tetragonal AgAl2Te4 (P-42m), neutral native Te interstitial (Te_i), calculated in a cell of 28 atoms; optB88-vdW; density of states within about 0.4 eV of the Fermi level 0.323 states/eV per atom
Ir7Al (Fm-3m), neutral Ir-on-Al antisite, 32-atom cell; DFT-PBEsol; density of states within about 0.4 eV of the Fermi level 0.806 states/eV per atom
monoclinic Y6AsSb5 (C2/m); hybrid DFT (HSE06); density of states within about 0.4 eV of the Fermi level 0.098 states/eV per atom
tetragonal Y3AgZn2 (P4/mmm); DFT (r2SCAN); density of states within about 0.4 eV of the Fermi level 0.725 states/eV per atom
Zr3Pt3ZnGa2 (Amm2); DFT (LDA); density of states within about 0.4 eV of the Fermi level 0.480 states/eV per atom
CoIrIn4 (I422); DFT (r2SCAN); density of states within about 0.4 eV of the Fermi level 0.533 states/eV per atom
monoclinic Al2PAs (C2/m); r²SCAN+SOC; density of states within about 0.4 eV of the Fermi level 0.167 states/eV per atom
orthorhombic RuAl6 (Cmcm), Fe incorporated on the Ru sublattice (Fe_Ru), substitution level 1/4; DFT (r2SCAN); density of states within about 0.4 eV of the Fermi level 0.271 states/eV per atom